Task: estimate the r2SCAN+rVV10 result for ZrCuGa (F-43m).
Answer: average volume per atom 17.4 Å3/atom

Task: estimate the MVS result for the (101) surface of TaRh (P4/mmm) (18.2 Å film).
Answer: density of states N(E) averaged over approximately E_F ± 0.2 eV 0.725 states/eV per atom

Q: What does LDA give for the (010) facet of Y6CSe3S2 (C2/m) (slab thickness = 11.6 Å)?
A: The work function is 3.21 eV.

Q: What does PBEsol give for a neutral Hf vacancy in a sheet of Hf2TiSe2Te4 (27-atom cell) (remark: doubtful)?
A: The work function is 4.85 eV.

Q: What does MGGAC give for SrFe2O6 (P-31m)?
A: The hole eff. mass (directional harmonic avg.) is 1.516 m₀ and the maximum site-projected spin moment is 2.502 μ_B.

Q: What does PBEsol give for a (001) film of PtCu2 (about 11 Å thick, with Ni for the outermost Cu)?
A: The work function is 5.49 eV.

Task: estimate the HSE06 result for an In_Hg center in HgZn3S3Te (Cm) (substituted fraction x = 1/4).
Answer: calculated occupied-unoccupied gap 0.000 eV

Q: What does N12 give for an Ag_Au center (5-fold site) in Sr2Au3Zn4Al (C222) (substituted fraction x = 1/9)?
A: The density of states N(E) averaged over approximately E_F ± 0.4 eV is 0.435 states/eV per atom.

Q: What does r2SCAN give for Rh2PdAl3 (P4/mmm)?
A: The lattice parameter along the a axis is 2.944 Å and the unit-cell edge length c is 9.393 Å.

Task: estimate the PBEsol result for a neutral Cl vacancy in Fr2SiCl6 (Fm-3m) (36-atom cell).
Answer: net spin magnetisation per cell 1 μ_B and maximum site-projected spin moment 0.275 μ_B

Task: estimate the HISS result for Cl substituting for O (site 1 of 2) in Mg2FeTaO6 (R3) (4.17% Cl) (remark: not the ground state).
Answer: calculated occupied-unoccupied gap 1.955 eV, net spin magnetisation per cell 19 μ_B and maximum site-projected spin moment 4.212 μ_B

Q: What does MS-B86bl give for the (110) facet of Nb8Sn (I4/mmm) (slab thickness = 13.9 Å)?
A: The density of states N(E) averaged over approximately E_F ± 0.2 eV is 1.196 states/eV per atom.

Task: estimate the EV93 result for the (100) surface of In4AlAs2Sb3 (Imm2) (6.6 Å film).
Answer: VBM depth below vacuum 4.31 eV

Q: What does r2SCAN give for Sn substituting for Nb in CrTa2NbC4 (R3m) (1 in 4)?
A: The density of states N(E) averaged over approximately E_F ± 0.4 eV is 0.303 states/eV per atom, the spin polarisation near the Fermi level is 4.20 %, the net spin magnetisation per cell is 9.269 μ_B and the maximum site-projected spin moment is 2.316 μ_B.

Q: What does PBEsol give for the (10-10) facet of Mn5Co (P-62m) (slab thickness = 11.1 Å) (remark: doubtful)?
A: The work function is 3.88 eV.

Q: What does r2SCAN-L give for the (110) facet of Mg4IrCu (P4/mmm) (slab thickness = 9.1 Å) (remark: doubtful: it includes the strain energy of another functional's geometry)?
A: The surface energy σ is 1.21 J/m².